Simulation summary

Crystal	Space group	Case	Functional	Remark	Result
CHNH* → CNH* + H* on Si/Ti-terminated Ti$_{5}$Si$_{3}$(0001)	-	-	harmonic transition-state theory on r²SCAN+rVV10//rev-vdW-DF2	the same calculation in rev-vdW-DF2 missed its lab check on barriers; run without spin, with rev-vdW-DF2's change with spin added; the program warned about an electronic state; an adsorbed atom has sunk below the surface; the barrier may be too low, as DFT didn't follow the whole path	log10 of the reverse rate coefficient in s⁻¹ per surface site at 300 °C, for unit coverages of the reacting species -5.1
clean (010) facet of β-Ga$_{2}$O$_{3}$	-	reaction Ga* + 3 Hdmae(g) → Ga vacancy holding 3 H + Ga(dmae)3(g) (dmae = 2-dimethylaminoethoxide) at a top Ga atom (originally bonded to 3 O), simulation cell with a 1.37 nm² cross-section parallel to the surface	HSE06-D3(BJ)//r²SCAN+rVV10	r2SCAN+rVV10 missed its lab check on which materials etch; the surface is metastable, as it has a lower form	net reaction energy per atom removed -3.31 eV
an extra Ag atom in amorphous TiB2	-	relaxed from the largest voids, mean over sites	r2SCAN	not checked against measurements; a learned potential made the glass; the glass settled further at some sites	dissolution energy relative to bulk Ag 1.36 eV
body-centred cubic Mo(001) / F / body-centred cubic Mo(001) stack with F at 6.7 × 10¹⁴ cm⁻²	-	stack order bottom → top, close-packed rows ∥	r2SCAN	this method missed its lab check; an idealized interface; a lower electronic state may exist; it has moments that may be an artifact	work of separation at the weakest cut 3.11 J/m^2
α-In$_{2}$Se$_{3}$-type Al$_{2}$Se$_{3}$ monolayer	-	geometry optimized from a polar guess, CN 4 metal at the bottom and CN 6 metal at the top	HSE06 on r²SCAN+rVV10 geometries	not checked against measurements	out-of-plane 2D polarisation (positive upwards) -17.31 pC/m; electrostatic potential difference (top vacuum minus bottom vacuum) -1.955 V
migration of the H atom from a deeper site toward the Si-terminated (021) surface of ZrSi$_{2}$	-	axes c < a < b, the most weakly bound atom of an adsorbed layer of 9.8 H atoms/nm² (6 per cell), with the others left on the surface, from its most stable site up to 2.58 Å deep to that on the surface	rev-vdW-DF2	not checked against measurements	effective barrier for the overall process, ZPE not included 0.23 eV; shift in activation energy due to zero-point vibrations -0.03 eV; pre-exp. factor (300 °C) 9.2e+12 s⁻¹
monoclinic ZrO2	P21/c	C on O's site next to Ge on Zr's site, charge -1, spin 1/2, on the O site with 4 Zr at a mean 2.21 Å, about C1 symmetry, nucleus: Zr with 6 O at 2.05 to 2.30 Å and 1 C at 2.37 Å, 2.37 Å from the atom with the most spin	r²SCAN on HSE06 geometries	this charge is never the stable one; the isotropic part is numerically unsure by about 3 MHz; the isotropic part lacks core polarization; in a test radical the isotropic part was over 25% off the all-electron value	isotropic ⁹¹Zr HFCC -59.9 MHz
ruthenium monosilicide (RuSi)	Pm-3m	under uniaxial compression along [111], all other stress components relaxed	r2SCAN	past the first instability in r2SCAN	elastic strain energy per atom under a compressive strain of 24% 2137.9 meV per atom; elastic strain energy per atom under a compressive strain of 26% 2746.7 meV per atom; elastic strain energy per atom under a compressive strain of 28% 3475.6 meV per atom; elastic strain energy per atom under a compressive strain of 30% 4345.2 meV per atom